Calculated properties

Compound & Space group & Case & Functional & E_f [eV] \\
\hline
orthorhombic IrMgNi & Imma, #74 & neutral vacant Mg site, μ_Mg at the Mg-rich limit & DFT-PBEsol & 2.78 \\
wurtz-stannite CdLi2S4Sn & - & neutral vacant Cd site, μ_Cd at the Cd-rich limit & DFT-r2SCAN & 3.85 \\
rhombohedral O9Sc4Sr3 & R3, #146 & neutral vacant O site, μ_O at the O-rich limit & DFT-r2SCAN & 6.52 \\
cubic sodium bismuth sulfide & Fd-3m, #227 & neutral vacant Bi site, μ_Bi at the Bi-rich limit & DFT-r2SCAN & 3.75 \\